Relaxed structures from a DFT study of these cases:
- an O vacancy with added F near the interface of monoclinic HfO2(001) on amorphous SiO2
- an O vacancy near the interface of monoclinic HfO2(001) on amorphous SiO2

They can include metastable forms and reference structures, such as a clean host or a free molecule. Learned potentials proposed many of the starting structures, and made any amorphous part.

A periodic cell (FHf50O178Si39, charge -1), relaxed in HSE06:
268
Lattice="11.4649 0 0 0.1224 11.5557 0 0 0 26.6217" pbc="T T T"
O 10.512 1.819 0.104
O 0.53 4.074 0.054
O 2.88 8.631 0.103
O 7.94 8.826 0.108
O 3.465 11.313 0.092
O 1.172 6.729 0.197
O 6.163 4.145 0.295
O 2.785 2.288 0.502
O 9.646 5.293 0.52
O 0.593 9.307 0.512
O 7.465 0.24 0.638
Hf 5.694 11.401 0.707
O 5.435 7.001 0.815
Hf 3.522 6.771 0.989
Hf 10.002 9.018 0.977
Hf 0.794 2.226 1.226
Hf 7.761 4.483 1.24
Hf 9.133 0.793 1.416
Hf 4.738 3.185 1.393
Hf 0.134 5.584 1.587
Hf 2.425 10.092 1.567
O 3.61 4.874 1.744
Hf 6.823 7.985 1.692
O 1.212 0.313 1.774
O 8.321 2.685 1.8
O 5.862 9.724 1.894
O 10.632 7.351 1.991
O 5.485 1.437 2.357
O 7.751 6.16 2.447
O 10.136 10.689 2.382
O 0.915 3.773 2.539
O 3.306 8.357 2.582
O 10.834 1.743 2.734
O 8.625 8.672 2.716
O 6.302 4.005 2.808
O 1.706 6.273 2.794
O 3.876 10.958 2.785
O 3.56 2.844 3.228
O 10.346 5.124 3.227
O 8.181 0.575 3.302
O 1.26 9.736 3.264
O 5.937 7.599 3.533
Hf 0.23 0.001 3.655
Hf 7.148 2.288 3.698
Hf 2.624 4.605 3.694
Hf 9.504 6.976 3.708
Hf 4.868 9.358 3.783
Hf 3.988 1.039 4.049
Hf 1.785 7.931 4.141
Hf 8.674 10.304 4.106
Hf 10.867 3.355 4.16
Hf 6.31 5.668 4.164
O 1.946 0.787 4.41
O 4.312 5.404 4.445
O 6.672 10.097 4.446
O 8.864 3.057 4.487
O 11.235 7.565 4.55
O 5.873 1.318 5.032
O 10.559 10.565 5.018
O 1.314 3.647 5.097
O 8.227 5.933 5.09
O 3.663 8.249 5.167
O 11.168 1.483 5.329
O 6.613 3.767 5.359
O 2.069 6.086 5.405
O 8.959 8.39 5.36
O 4.39 10.732 5.359
O 3.597 2.052 5.895
O 1.373 8.966 5.907
O 10.504 4.386 5.954
O 8.316 11.257 5.974
O 5.964 6.442 6.051
Hf 1.604 1.746 6.291
Hf 8.483 4.068 6.335
Hf 10.857 8.645 6.336
Hf 3.935 6.371 6.381
Hf 6.324 10.927 6.369
Hf 9.935 0.447 6.717
Hf 5.312 2.765 6.708
Hf 7.677 7.325 6.743
Hf 0.772 5.091 6.792
Hf 3.125 9.664 6.757
O 6.445 8.91 6.861
O 2.124 11.448 7.034
O 8.947 2.247 7.099
O 4.338 4.535 7.136
O 11.29 6.881 7.232
O 6.181 1.12 7.636
O 10.906 10.295 7.582
O 1.65 3.381 7.707
O 8.586 5.657 7.751
O 3.983 7.949 7.786
O 0.134 1.325 7.932
O 4.725 10.525 7.94
O 7.022 3.655 7.976
O 2.436 5.927 8.03
O 9.295 8.228 8.045
F 7.209 10.498 8.34
O 4.261 2.444 8.539
O 1.985 9.308 8.494
O 9.07 0.23 8.618
O 11.164 4.739 8.62
O 6.654 7.021 8.626
Hf 7.916 1.895 8.899
Hf 5.759 8.838 8.923
Hf 1.049 11.104 8.86
Hf 3.323 4.219 8.967
Hf 10.22 6.543 9.075
Hf 4.713 0.6 9.277
Hf 0.159 2.921 9.364
Hf 7.111 5.216 9.403
Hf 2.502 7.571 9.431
Hf 9.203 9.876 9.37
O 2.696 0.247 9.667
O 9.637 2.519 9.855
O 5.106 4.926 9.855
O 0.53 7.125 9.905
O 7.42 9.085 10.148
O 11.142 10.133 10.144
O 6.595 0.891 10.229
O 2.018 3.191 10.302
O 8.954 5.366 10.359
O 4.434 7.782 10.373
O 0.449 0.991 10.527
O 7.328 3.32 10.523
O 5.197 10.265 10.522
O 2.837 5.618 10.623
O 9.717 7.843 10.805
O 4.311 1.626 11.061
O 2.091 8.871 11.08
O 8.892 10.962 11.144
O 11.261 3.89 11.259
Hf 2.311 1.216 11.501
Hf 9.21 3.663 11.57
Hf 4.728 5.958 11.604
O 6.723 6.205 11.56
Hf 0.105 8.249 11.701
Hf 7.07 10.345 11.748
Hf 6.129 2.195 11.77
Hf 3.833 9.497 11.847
Hf 10.72 11.538 11.781
Hf 1.558 4.61 12.021
O 3.019 11.165 12.354
O 5.013 3.869 12.466
O 1.466 6.88 12.546
Hf 8.42 7.076 12.466
O 11.021 9.862 12.674
O 9.618 1.639 12.777
O 2.541 2.905 12.837
O 7.698 8.849 12.768
O 7.175 0.674 12.895
O 7.619 3.081 13.023
O 3.989 7.758 12.975
O 0.648 0.643 13.133
O 9.377 4.981 13.069
O 5.419 10.486 13.127
O 3.31 5.421 13.253
O 10.505 7.111 13.265
Si 4.002 3.124 13.517
O 4.779 1.616 13.589
Si 8.235 1.708 13.627
Si 2.72 6.904 13.561
O 0.493 4.804 13.661
Si 10.602 5.596 13.956
Si 5.003 0.074 14.233
O 1.574 9.806 14.252
Si 0.765 11.25 14.43
O 8.09 6.815 14.451
O 3.908 3.539 15.034
O 2.304 7.402 15.048
O 10.731 10.963 15.036
O 3.869 11.135 15.072
O 8.18 1.687 15.254
O 6.104 0.256 15.393
Si 1.61 8.789 15.523
O 10.414 5.335 15.555
O 8.959 9.035 15.643
O 1.422 0.374 15.711
Si 8.228 7.585 15.832
O 11.542 8.626 15.983
Si 10.346 9.734 16.025
Si 6.878 1.391 16.219
Si 2.838 11.139 16.288
O 5.991 2.744 16.443
Si 4.599 3.588 16.474
O 6.768 7.8 16.471
O 2.459 9.593 16.656
O 4.768 5.159 16.793
O 9.022 6.811 17.047
Si 10.261 5.785 17.092
O 3.514 2.965 17.488
O 10.261 10.325 17.513
O 3.33 0.323 17.573
O 0.154 6.515 17.584
O 7.211 0.778 17.679
O 4.562 7.711 17.684
Si 6.075 8.313 17.811
Si 4.199 6.147 17.944
O 6.325 9.898 17.87
O 10.042 4.617 18.239
O 2.624 5.979 18.15
Si 3.052 1.706 18.366
O 1.486 1.765 18.723
Si 7.041 11.088 18.698
Si 1.2 6.347 18.79
Si 10.073 10.592 19.074
O 6.632 7.719 19.228
O 4.978 5.664 19.272
O 8.475 10.7 19.363
O 10.747 0.383 19.455
O 1.317 7.709 19.629
O 3.974 1.733 19.675
Si 10.718 4.364 19.719
O 0.659 5.167 19.754
Si 0.386 1.473 19.877
O 10.752 9.396 19.937
O 5.96 11.403 19.853
O 11.014 2.826 20.072
Si 6.131 6.443 20.078
O 7.375 5.466 20.334
Si 0.731 8.914 20.5
O 1.831 10.113 20.452
Si 4.824 0.796 20.667
O 9.787 4.876 20.941
O 1.199 0.984 21.21
O 5.832 1.731 21.498
O 5.451 6.829 21.505
O 3.816 11.542 21.536
Si 8.32 5.023 21.564
Si 2.215 11.222 21.583
O 5.217 4.203 21.996
O 7.741 3.602 22.15
O 0.565 8.47 22.051
Si 6.241 3.007 22.375
Si 5.027 5.702 22.586
O 8.29 6.2 22.697
O 1.742 10.59 23.017
O 3.539 5.834 23.129
Si 0.761 9.324 23.41
O 6.056 2.466 23.896
O 6.005 5.829 23.865
O 10.789 9.813 23.931
Si 7.392 6.609 24.001
O 10.138 0.691 24.328
O 7.105 8.168 24.26
O 11.25 2.967 24.419
O 1.708 4.673 24.369
O 8.29 10.393 24.486
O 3.539 1.417 24.588
Si 3.216 5.169 24.583
O 1.346 8.407 24.599
O 10.706 5.481 24.754
Si 9.815 10.753 24.794
Si 4.809 2.42 24.905
O 4.14 3.877 24.92
Si 0.332 4.345 25.071
Si 11.107 1.593 25.209
O 8.152 6.026 25.308
Si 7.278 9.413 25.304
O 1.141 1.048 25.659
O 3.453 6.202 25.737
O 5.955 10.204 25.72
Si 9.694 6.209 25.777
Si 2.773 1.078 25.981
O 10.147 7.716 25.996
Si 1.383 8.214 26.2
O 5.218 1.821 26.369
O 9.981 10.748 26.404

A periodic cell (FHf50O178Si39, charge -1), relaxed in HSE06:
268
Lattice="11.4649 0 0 0.1224 11.5557 0 0 0 26.6217" pbc="T T T"
O 10.544 1.822 0.081
O 0.538 4.076 0.059
O 2.887 8.64 0.115
O 7.948 8.83 0.11
O 3.499 11.323 0.123
O 1.184 6.732 0.21
O 6.17 4.161 0.346
O 7.468 0.323 0.422
O 2.779 2.293 0.508
O 9.638 5.288 0.533
O 0.595 9.305 0.514
Hf 5.729 11.418 0.671
O 5.441 7.037 0.795
Hf 3.537 6.774 0.994
Hf 10.012 8.997 0.975
Hf 0.796 2.224 1.24
Hf 9.113 0.779 1.308
Hf 7.776 4.463 1.289
Hf 4.75 3.174 1.423
Hf 0.134 5.583 1.597
Hf 2.428 10.091 1.586
Hf 6.824 7.995 1.705
O 1.222 0.314 1.798
O 8.363 2.666 1.792
O 3.636 4.886 1.776
O 5.9 9.765 1.923
O 10.638 7.347 2.009
O 5.451 1.403 2.342
O 10.139 10.701 2.366
O 0.911 3.773 2.546
O 7.74 6.155 2.478
O 3.307 8.351 2.595
O 10.832 1.733 2.741
O 8.637 8.668 2.708
O 1.699 6.267 2.812
O 3.842 10.923 2.849
O 6.341 3.939 2.866
O 8.023 0.473 3.034
O 3.535 2.836 3.23
O 10.333 5.114 3.231
O 1.234 9.723 3.267
O 5.917 7.577 3.527
Hf 7.192 2.19 3.734
Hf 2.621 4.605 3.707
Hf 9.496 6.973 3.729
Hf 0.333 11.551 3.665
Hf 4.872 9.346 3.797
Hf 8.687 10.363 4.03
Hf 3.951 1.042 4.058
Hf 10.855 3.345 4.165
Hf 6.324 5.644 4.193
Hf 1.779 7.932 4.152
O 1.919 0.766 4.436
O 8.86 3.034 4.499
O 4.323 5.379 4.475
O 6.729 10.008 4.499
O 11.237 7.554 4.571
O 5.794 1.342 5.025
O 10.492 10.54 5.038
O 1.299 3.627 5.103
O 8.22 5.924 5.118
O 3.657 8.25 5.176
O 11.127 1.446 5.347
O 6.615 3.763 5.416
O 2.075 6.068 5.411
O 8.956 8.352 5.368
O 4.46 10.714 5.389
O 8.119 0.276 5.534
O 3.569 2.048 5.918
O 10.497 4.394 5.95
O 1.373 8.982 5.918
O 5.967 6.489 6.077
Hf 1.567 1.733 6.304
Hf 6.423 10.938 6.31
Hf 8.475 4.075 6.361
Hf 3.933 6.342 6.386
Hf 10.846 8.627 6.351
Hf 9.801 0.436 6.71
Hf 5.311 2.732 6.717
Hf 0.768 5.072 6.793
Hf 7.682 7.356 6.789
Hf 3.134 9.667 6.759
O 6.437 8.965 6.995
O 2.156 11.447 7.049
O 4.341 4.51 7.138
O 8.985 2.3 7.173
O 11.34 6.865 7.24
F 8.42 10.253 7.213
O 10.923 10.303 7.618
O 6.259 1.045 7.661
O 1.652 3.366 7.719
O 8.562 5.653 7.784
O 3.961 7.935 7.785
O 0.124 1.319 7.934
O 6.997 3.65 8.011
O 2.445 5.906 8.045
O 4.786 10.534 7.962
O 9.383 8.141 8.054
O 4.289 2.419 8.545
O 2.016 9.312 8.514
O 11.155 4.715 8.616
O 9.06 0.304 8.696
O 6.682 7.05 8.711
Hf 7.91 1.934 8.937
Hf 5.625 8.788 8.93
Hf 1.061 11.117 8.857
Hf 3.312 4.195 8.972
Hf 10.225 6.515 9.081
Hf 9.324 9.9 9.245
Hf 4.698 0.588 9.292
Hf 0.15 2.902 9.369
Hf 7.088 5.216 9.446
Hf 2.471 7.556 9.448
O 7.351 9.598 9.65
O 2.696 0.256 9.679
O 9.633 2.557 9.886
O 5.081 4.902 9.86
O 0.521 7.104 9.927
O 11.218 10.12 10.172
O 6.583 0.857 10.261
O 2.012 3.17 10.313
O 8.941 5.399 10.431
O 4.401 7.729 10.397
O 0.44 0.994 10.531
O 5.118 10.224 10.525
O 7.321 3.307 10.559
O 2.818 5.588 10.639
O 9.682 7.888 10.756
O 4.308 1.615 11.085
O 2.091 8.848 11.107
O 8.941 10.907 11.133
O 11.254 3.894 11.275
Hf 2.3 1.206 11.516
O 6.694 6.106 11.532
Hf 9.212 3.645 11.609
Hf 4.692 5.927 11.622
Hf 7.041 10.447 11.579
Hf 0.092 8.257 11.697
Hf 6.115 2.196 11.803
Hf 10.723 11.515 11.785
Hf 3.826 9.475 11.902
Hf 1.546 4.593 12.035
O 7.47 8.726 12.317
Hf 8.41 7.022 12.354
O 3.018 11.154 12.372
O 4.993 3.851 12.496
O 1.452 6.876 12.561
O 11.012 9.848 12.706
O 9.617 1.639 12.781
O 7.189 0.661 12.88
O 2.525 2.885 12.855
O 3.984 7.722 13.007
O 0.66 0.646 13.125
O 7.603 3.067 13.06
O 9.345 4.958 13.113
O 5.451 10.499 13.091
O 10.484 7.086 13.195
O 3.28 5.397 13.275
Si 3.982 3.098 13.541
O 4.769 1.596 13.617
Si 8.237 1.692 13.638
Si 2.698 6.885 13.582
O 0.477 4.796 13.673
Si 10.589 5.599 13.945
Si 5.02 0.043 14.231
O 1.583 9.809 14.258
O 8.069 6.951 14.356
Si 0.798 11.268 14.43
O 3.887 3.519 15.056
O 2.279 7.397 15.065
O 3.916 11.034 15.079
O 10.768 11.012 15.059
O 8.19 1.662 15.265
O 6.118 0.241 15.392
O 10.408 5.383 15.547
Si 1.588 8.789 15.525
O 8.938 9.12 15.592
O 1.493 0.399 15.679
Si 8.214 7.661 15.768
O 11.508 8.634 15.949
Si 10.341 9.771 16.012
Si 6.881 1.377 16.226
Si 2.869 11.117 16.281
O 5.992 2.732 16.44
O 6.755 7.846 16.421
Si 4.599 3.575 16.485
O 2.42 9.594 16.672
O 4.77 5.149 16.792
O 9.013 6.885 16.983
Si 10.243 5.848 17.076
O 3.522 2.96 17.509
O 10.254 10.321 17.514
O 3.369 0.314 17.555
O 0.135 6.569 17.587
O 7.202 0.771 17.692
O 4.562 7.704 17.661
Si 6.072 8.31 17.786
Si 4.189 6.144 17.932
O 6.31 9.895 17.881
O 2.609 5.988 18.12
O 10.012 4.676 18.219
Si 3.06 1.683 18.361
O 1.489 1.718 18.701
Si 7.032 11.079 18.711
Si 1.194 6.366 18.777
Si 10.067 10.582 19.078
O 6.641 7.691 19.187
O 4.954 5.667 19.27
O 8.469 10.684 19.368
O 10.735 0.375 19.462
O 1.335 7.714 19.634
O 3.967 1.713 19.679
Si 10.704 4.378 19.685
O 0.648 5.178 19.726
Si 0.38 1.469 19.856
O 10.752 9.385 19.934
O 5.958 11.393 19.873
O 11.012 2.833 19.999
Si 6.128 6.434 20.059
O 7.367 5.451 20.317
Si 0.734 8.915 20.502
O 1.821 10.126 20.453
Si 4.817 0.787 20.68
O 9.781 4.861 20.923
O 1.187 0.999 21.202
O 5.819 1.732 21.505
Si 8.316 5.014 21.548
O 5.462 6.833 21.489
O 3.804 11.544 21.55
Si 2.2 11.235 21.585
O 5.212 4.209 21.988
O 7.736 3.596 22.139
O 0.574 8.467 22.053
Si 6.233 3.011 22.374
Si 5.031 5.712 22.575
O 8.292 6.193 22.677
O 1.722 10.602 23.017
O 3.546 5.858 23.124
Si 0.761 9.322 23.413
O 6.053 2.48 23.898
O 6.011 5.831 23.851
O 10.78 9.793 23.93
Si 7.403 6.603 23.988
O 7.127 8.162 24.249
O 10.163 0.68 24.321
O 11.314 2.949 24.408
O 1.708 4.715 24.369
O 8.289 10.392 24.482
O 3.545 1.419 24.596
Si 3.221 5.193 24.578
O 1.355 8.414 24.606
O 10.695 5.45 24.76
Si 9.815 10.749 24.785
Si 4.805 2.438 24.905
O 4.135 3.892 24.906
Si 0.346 4.34 25.074
Si 11.149 1.575 25.194
O 8.155 6.015 25.294
Si 7.282 9.402 25.299
O 1.165 1.004 25.659
O 3.465 6.215 25.74
O 5.942 10.165 25.715
Si 9.688 6.189 25.781
Si 2.791 1.076 25.996
O 10.151 7.694 26.005
Si 1.395 8.215 26.207
O 5.209 1.85 26.373
O 9.985 10.742 26.397

A periodic cell (FHf50O178Si39, charge +3), relaxed in HSE06:
268
Lattice="11.4649 0 0 0.1224 11.5557 0 0 0 26.6217" pbc="T T T"
O 0.527 4.08 0.035
O 10.492 1.837 0.092
O 2.899 8.642 0.077
O 7.956 8.842 0.089
O 3.451 11.327 0.086
O 1.204 6.739 0.219
O 6.155 4.14 0.306
O 2.792 2.3 0.501
O 9.642 5.301 0.517
O 0.608 9.309 0.493
O 7.46 0.285 0.584
Hf 5.704 11.403 0.605
O 5.493 7.021 0.719
Hf 3.584 6.785 0.893
Hf 10.017 9.014 0.939
Hf 0.789 2.24 1.185
Hf 7.763 4.496 1.224
Hf 4.714 3.186 1.344
Hf 9.131 0.789 1.368
Hf 0.134 5.588 1.548
Hf 2.414 10.101 1.521
Hf 6.838 8.011 1.641
O 1.203 0.319 1.778
O 8.32 2.697 1.823
O 3.632 4.92 1.765
O 5.868 9.75 1.886
O 10.65 7.361 2.012
O 5.475 1.472 2.36
O 10.138 10.704 2.405
O 0.912 3.785 2.525
O 7.756 6.18 2.456
O 3.29 8.362 2.56
O 10.832 1.754 2.727
O 8.628 8.676 2.712
O 6.322 4.038 2.827
O 1.659 6.268 2.836
O 3.849 10.963 2.791
O 8.123 0.546 3.245
O 3.524 2.847 3.198
O 10.312 5.109 3.211
O 1.242 9.732 3.252
O 5.88 7.577 3.46
Hf 0.227 0 3.614
Hf 7.153 2.289 3.642
Hf 2.632 4.621 3.65
Hf 9.504 6.965 3.671
Hf 4.846 9.35 3.709
Hf 3.982 1.063 3.991
Hf 10.865 3.36 4.113
Hf 6.331 5.704 4.138
Hf 1.776 7.937 4.085
Hf 8.683 10.313 4.061
O 1.949 0.783 4.42
O 8.867 3.005 4.54
O 4.335 5.378 4.496
O 6.678 9.996 4.489
O 11.234 7.544 4.583
O 5.867 1.32 5.036
O 1.301 3.64 5.091
O 8.218 5.933 5.119
O 3.641 8.252 5.149
O 10.554 10.548 5.063
O 11.161 1.471 5.326
O 4.401 10.72 5.347
O 6.617 3.793 5.393
O 2.073 6.078 5.418
O 8.962 8.39 5.377
O 3.606 2.09 5.878
O 10.505 4.42 5.933
O 1.369 9.008 5.897
O 8.295 11.378 5.872
O 5.966 6.662 6.033
Hf 1.609 1.765 6.232
Hf 8.505 4.064 6.306
Hf 3.943 6.361 6.321
Hf 10.874 8.625 6.296
Hf 6.313 10.986 6.254
Hf 9.928 0.425 6.668
Hf 5.329 2.768 6.676
Hf 0.775 5.08 6.745
Hf 3.11 9.676 6.688
Hf 7.712 7.373 6.754
O 2.181 11.475 7.057
O 9.067 2.272 7.223
O 4.42 4.57 7.17
O 6.792 9.186 7.201
O 11.339 6.879 7.268
O 6.242 1.081 7.67
O 1.656 3.393 7.707
O 10.91 10.288 7.686
O 8.571 5.693 7.766
O 4.024 7.985 7.753
O 0.129 1.294 7.936
O 4.794 10.535 7.929
O 7.063 3.624 7.991
O 2.464 5.946 8.036
O 9.367 8.218 8.043
O 8.766 0.01 8.434
O 4.271 2.437 8.511
O 2.017 9.295 8.489
O 11.11 4.7 8.61
O 6.651 7.052 8.685
Hf 1.154 11.127 8.84
Hf 7.945 1.842 8.873
Hf 3.348 4.235 8.947
Hf 5.579 8.768 8.854
Hf 10.23 6.516 9.032
Hf 4.715 0.632 9.236
Hf 0.202 2.906 9.327
Hf 9.52 9.851 9.3
Hf 7.11 5.202 9.362
Hf 2.477 7.55 9.428
O 2.772 0.182 9.705
O 5.149 4.879 9.917
F 7.475 9.361 9.855
O 0.524 7.133 9.968
O 9.691 2.183 10.085
O 6.57 0.833 10.27
O 2.029 3.197 10.276
O 11.277 10.207 10.276
O 8.918 5.393 10.41
O 4.38 7.762 10.374
O 0.549 1.047 10.471
O 7.394 3.288 10.498
O 5.282 10.178 10.507
O 2.861 5.603 10.603
O 9.731 7.891 10.71
O 8.896 11.122 10.918
O 4.337 1.659 11.034
O 2.088 8.905 11.105
O 11.244 3.892 11.212
Hf 2.374 1.194 11.504
Hf 10.473 0.359 11.603
Hf 9.231 3.665 11.58
Hf 4.71 5.946 11.64
O 6.704 6.335 11.626
Hf 7.047 10.705 11.593
Hf 0.142 8.26 11.678
Hf 6.115 2.319 11.775
Hf 3.854 9.478 11.865
Hf 1.573 4.59 11.984
Hf 8.508 6.938 12.413
O 8.137 9.094 12.445
O 3.092 11.165 12.399
O 4.979 3.874 12.521
O 1.474 6.862 12.46
O 10.355 9.9 12.54
O 7.22 0.804 12.84
O 2.525 2.87 12.819
O 9.618 1.791 12.877
O 0.528 0.443 12.961
O 7.596 3.198 13.04
O 3.961 7.759 12.99
O 9.384 5.067 13.059
O 5.562 10.518 13.057
O 3.28 5.414 13.228
O 10.573 7.142 13.2
O 9.153 9.745 13.24
Si 2.679 6.888 13.544
O 4.757 1.585 13.575
Si 3.964 3.081 13.564
O 0.493 4.787 13.606
Si 8.204 1.845 13.702
Si 10.661 5.635 13.96
O 1.303 9.654 14.05
Si 5.018 0.038 14.224
O 8.078 7.087 14.322
Si 0.673 11.178 14.348
O 2.16 7.349 14.993
O 3.913 10.922 14.976
O 10.672 10.953 15.012
O 3.818 3.498 15.059
O 8.115 1.767 15.299
O 6.112 0.267 15.359
Si 1.434 8.729 15.43
O 1.485 0.343 15.45
O 10.455 5.412 15.529
Si 8.152 7.661 15.837
O 8.83 9.147 15.825
O 11.382 8.594 15.919
Si 10.274 9.784 16.098
Si 2.829 11.083 16.155
Si 6.812 1.399 16.274
O 6.661 7.773 16.396
O 5.89 2.721 16.459
Si 4.499 3.571 16.523
O 2.308 9.58 16.488
O 4.685 5.143 16.782
O 8.937 6.775 16.952
Si 10.23 5.822 17.094
O 3.305 0.309 17.401
O 3.404 2.94 17.508
O 10.374 10.434 17.54
O 0.071 6.612 17.613
O 4.48 7.711 17.638
O 7.15 0.752 17.699
Si 5.995 8.297 17.768
O 6.266 9.881 17.81
Si 4.122 6.15 17.933
O 2.542 5.986 18.079
O 10.029 4.621 18.187
Si 2.99 1.615 18.326
O 1.43 1.577 18.69
Si 6.998 11.024 18.697
Si 1.157 6.384 18.788
Si 10.059 10.581 19.117
O 6.588 7.691 19.155
O 4.904 5.675 19.257
O 8.446 10.608 19.296
O 10.657 0.37 19.606
O 3.952 1.587 19.592
O 1.347 7.728 19.633
Si 10.703 4.361 19.682
O 0.623 5.194 19.729
Si 0.358 1.439 19.907
O 10.734 9.347 19.915
O 5.947 11.305 19.881
O 11.043 2.833 20.005
Si 6.094 6.431 20.04
O 7.338 5.452 20.286
Si 0.721 8.915 20.504
O 1.789 10.141 20.462
Si 4.804 0.729 20.654
O 9.753 4.853 20.887
O 1.198 1.011 21.242
O 5.796 1.724 21.428
Si 8.289 4.996 21.511
O 5.447 6.83 21.477
Si 2.196 11.232 21.604
O 3.801 11.525 21.564
O 5.206 4.197 21.968
O 7.722 3.572 22.094
O 0.543 8.469 22.053
Si 6.222 2.985 22.314
Si 5.022 5.699 22.549
O 8.272 6.158 22.665
O 1.72 10.592 23.038
O 3.529 5.816 23.09
Si 0.757 9.314 23.407
O 6.037 2.435 23.841
O 5.982 5.831 23.847
Si 7.386 6.581 23.962
O 10.795 9.785 23.983
O 7.135 8.149 24.232
O 10.142 0.684 24.32
O 11.219 2.98 24.401
O 1.713 4.643 24.351
Si 3.22 5.145 24.53
O 8.291 10.405 24.484
O 3.519 1.413 24.566
O 1.352 8.376 24.585
O 10.72 5.501 24.747
Si 9.817 10.755 24.79
Si 4.803 2.408 24.852
O 4.146 3.868 24.926
Si 0.329 4.347 25.038
Si 11.089 1.61 25.188
O 8.145 6.014 25.29
Si 7.291 9.392 25.257
O 1.126 1.096 25.692
O 3.451 6.185 25.693
O 5.957 10.17 25.695
Si 9.682 6.201 25.753
Si 2.767 1.095 25.961
O 10.152 7.7 26.019
Si 1.4 8.209 26.175
O 5.21 1.812 26.335
O 9.972 10.767 26.42
